Simulation summary

1. single Cu adatom on Al(111) with both in-plane lattice constants reduced by 1.5%: r2SCAN+rVV10 distance to the closest Al atom at the transition state for the easiest surface hop 2.32 Å, vertical distance above the clean surface's outermost atom at the saddle of the minimum-barrier hop 1.59 Å, magnitude of the adatom's Hirshfeld spin moment at the transition state of the lowest-barrier hop 0.00 μB